First-principles data

At the DFT-r2SCAN level, Ba3Mg4Ge4 (No. 71) shows a sunlight absorbed by an opaque piece of 50 %, a daylight through a 10 nm film of 16 %, a width of hyperbolic range of 0.00 eV and a mean interband ε2 from 800 to 2500 nm of 7.9.

At the DFT-r2SCAN level, CsK2(O2)3 (No. 191) shows a hole mass (in the ab plane) of 6.6 m_e and a hole mass (along c) of 6.7 m_e.

At the DFT-r2SCAN level, Hf4FeRu3 (No. 47) shows an energy of formation of -0.67 eV/atom.

At the DFT-r2SCAN level, SrCaAg2 (No. 38) shows a volume of 29.2 Å³/atom.